Compound & Symmetry & Functional & Result \\
\hline
La₂CoRu₂ & Immm, orthorhombic & r²SCAN & Co–Ru nearest-neighbor distance 2.47 Å; La–Ru nearest-neighbor distance 3.05 Å \\
Ti7Br16 & P21/c & r2SCAN+U+rVV10 & Ti–Br nearest-neighbor distance 2.54 Å \\
C₁₃H₉F₂NO & P1̄, triclinic & r2SCAN+rVV10 & H–N nearest-neighbor distance 1.02 Å; C–H nearest-neighbor distance 1.08 Å; C–O nearest-neighbor distance 1.23 Å; C–F nearest-neighbor distance 1.35 Å; nearest-neighbour spacing d(C–C) 1.38 Å \\
La₂CuZnO₆ & R3̄, rhombohedral & r²SCAN & Cu–O nearest-neighbor distance 1.93 Å; Zn–O nearest-neighbor distance 2.01 Å; La–O nearest-neighbor distance 2.44 Å \\
NaAg₄F₅ & I4/m, tetragonal & r²SCAN & Na–F nearest-neighbor distance 2.22 Å; Ag–F nearest-neighbor distance 2.31 Å \\
CaCrO₃ & P1̄, triclinic & r2SCAN+U & Cr–O nearest-neighbor distance 1.87 Å; Ca–O nearest-neighbor distance 2.31 Å \\
LaMnIn₄ & Pmma, orthorhombic & r²SCAN & Mn–In nearest-neighbor distance 2.67 Å; La–Mn nearest-neighbor distance 3.19 Å \\
Ti₄O₃N & Pm3̄m, cubic & r²SCAN & Ti–N nearest-neighbor distance 2.13 Å; Ti–O nearest-neighbor distance 2.13 Å \\
Cs₂MnAuCl₆ & I4/mmm, tetragonal & r2SCAN+U+rVV10 & Mn–Cl nearest-neighbor distance 2.37 Å; Au–Cl nearest-neighbor distance 2.46 Å; Cs–Cl nearest-neighbor distance 3.57 Å \\
RuRh₂Ga₃ & P3̄m1, trigonal & r²SCAN & Ru–Ga nearest-neighbor distance 2.56 Å; Rh–Ga nearest-neighbor distance 2.58 Å \\
Sr₂H₃F & Pmc2₁, orthorhombic & r²SCAN & Sr–H nearest-neighbor distance 2.40 Å; Sr–F nearest-neighbor distance 2.53 Å \\
BaMg₂P₂ & I4/mmm, tetragonal & r²SCAN & Mg–P nearest-neighbor distance 2.58 Å; Ba–P nearest-neighbor distance 3.54 Å \\
Au5ZnBi & P4/mmm & r²SCAN & nearest-neighbour spacing d(Au–Au) 2.82 Å; Au–Zn nearest-neighbor distance 2.82 Å; Au–Bi nearest-neighbor distance 3.05 Å \\
Pd5TlAs & P4/mmm & r²SCAN & Pd–As nearest-neighbor distance 2.50 Å; Pd–Tl nearest-neighbor distance 2.85 Å \\
NaLiYCl₅ & C2/c, monoclinic & r2SCAN+rVV10 & Li–Cl nearest-neighbor distance 2.32 Å; Y–Cl nearest-neighbor distance 2.62 Å; Na–Cl nearest-neighbor distance 2.73 Å \\
LaAgTiO₄ & P4/nmm, tetragonal & r²SCAN & Ti–O nearest-neighbor distance 1.77 Å; Ag–O nearest-neighbor distance 2.32 Å; La–O nearest-neighbor distance 2.39 Å \\
Ca₆PtAg & Amm2, orthorhombic & r²SCAN & Ca–Pt nearest-neighbor distance 2.93 Å; Ca–Ag nearest-neighbor distance 3.12 Å \\
Sr₂CaPuO₆ & P2₁/c, monoclinic & r²SCAN & Pu–O nearest-neighbor distance 2.05 Å; Ca–O nearest-neighbor distance 2.32 Å; Sr–O nearest-neighbor distance 2.49 Å \\
Mn₃TiO₈ & R3̄m, rhombohedral & r2SCAN+U+rVV10 & Mn–O nearest-neighbor distance 1.90 Å; Ti–O nearest-neighbor distance 1.96 Å \\
ScPt5Si & P4/mmm & r²SCAN & Pt–Si nearest-neighbor distance 2.46 Å; Sc–Pt nearest-neighbor distance 2.79 Å \\
Cs₂CrNp₂Se₆ & C2/m, monoclinic & r2SCAN+rVV10 & Cr–Se nearest-neighbor distance 2.62 Å; Np–Se nearest-neighbor distance 2.86 Å; Cs–Se nearest-neighbor distance 3.55 Å \\
Ta₂Au & Fmmm, orthorhombic & r²SCAN & nearest-neighbour spacing d(Au–Au) 2.82 Å; nearest-neighbour spacing d(Ta–Ta) 2.82 Å \\
PbGa2I6 & R3 & r2SCAN+rVV10 & nearest-neighbour spacing d(Ga–Ga) 2.39 Å; Ga–I nearest-neighbor distance 2.61 Å; Pb–I nearest-neighbor distance 3.26 Å \\
HfZrMoRh & P4mm, tetragonal & r²SCAN & Hf–Rh nearest-neighbor distance 2.84 Å; Hf–Mo nearest-neighbor distance 2.85 Å; Zr–Mo nearest-neighbor distance 2.85 Å \\